We ran r²SCAN on Va_Zr (q = 0) in ordered Hf0.75Zr0.25C [Pm-3m, no. 221] (32 atoms per supercell) (remark: doubtful: the cell's symmetry or starting geometry may have kept it from a lower structure) and found that its mean outward NN displacement Δr around the defect is 0.089 angstrom and its largest displacement magnitude among host-lattice atoms is 0.089 angstrom. When a neutral Zn vacancy (site 2 of 2) in Sc2Zn3Si [Fmmm] (36-atom cell) is calculated with r²SCAN, the mean outward NN displacement Δr around the defect is -0.076 angstrom and the largest displacement magnitude among host-lattice atoms is 0.265 angstrom. When Va_Sr (q = 0) in ordered Ba0.5Sr0.5Mg2 [F-43m, no. 216] (24 atoms per supercell) is calculated with r²SCAN, the mean outward NN displacement Δr around the defect is 0.014 angstrom and the largest displacement magnitude among host-lattice atoms is 0.225 angstrom. We ran r²SCAN on Ni_Rh (q = 0) in RhFeNi2O6 [R3, no. 146] (40 atoms per supercell) and found that its mean outward NN displacement Δr around the defect is -0.004 angstrom and its largest displacement magnitude among host-lattice atoms is 0.069 angstrom. When a neutral tellurium antisite on the gold site in gold tin telluride (AuSn3Te4) [R3m, rhombohedral] (32 atoms per supercell) is calculated with r²SCAN, the mean outward NN displacement Δr around the defect is 0.300 angstrom and the largest displacement magnitude among host-lattice atoms is 0.347 angstrom. We ran r2SCAN+D3(BJ) on a neutral Zr vacancy (next to 6 S) in Zr3S4Se2 [P-3m1] (36-atom cell) and found that its mean outward NN displacement Δr around the defect is 0.003 angstrom and its largest displacement magnitude among host-lattice atoms is 0.072 angstrom. When a neutral C vacancy (site 1 of 3) in monoclinic V6C5 [C2/m] (33-atom cell) is calculated with r²SCAN, the mean outward NN displacement Δr around the defect is 0.055 angstrom and the largest displacement magnitude among host-lattice atoms is 0.075 angstrom. When a neutral H vacancy (site 1 of 3) in SrMg2H6 [P4/mmm] (72-atom cell) is calculated with r²SCAN, the mean outward NN displacement Δr around the defect is 0.023 angstrom and the largest displacement magnitude among host-lattice atoms is 0.034 angstrom.